orthorhombic Mg2CoIn in Cmcm | r²SCAN | cobalt 3d occupation number per atom: 7.9 | mean energy of the filled cobalt 3d states measured from the Fermi level: -2.15 eV | indium 5s occupation number per atom: 1.5 | mean energy of the filled indium 5s states measured from the Fermi level: -5.87 eV | indium 5p occupation number per atom: 3.2 | mean energy of the filled indium 5p states measured from the Fermi level: -2.62 eV
CmAsO3 in P21/m | r2SCAN shifted to the HSE06 gap | energy at which direct absorption first reaches 1 per micrometre: 4.04 eV | calculated absorption onset relative to the band gap: 0.13 eV | energy at which direct absorption first reaches 10 per micrometre: 4.57 eV | α at 589 nm (direct transitions only): 0.00 per μm | ideal solar cell efficiency η (thickness L = 0.5 μm, direct absorption): 0.0 %
orthorhombic Ti5Si2As2 in Cmce | r²SCAN | small-sphere absorption in water over the 400–700 nm range: 15 μm²/μm³ | small-sphere absorption in water over the 700–1350 nm range: 6.0 μm²/μm³
Sr2Co4GaSi3 in P4mm | r²SCAN | electronic DOS at the Fermi energy: 0.37 per eV per atom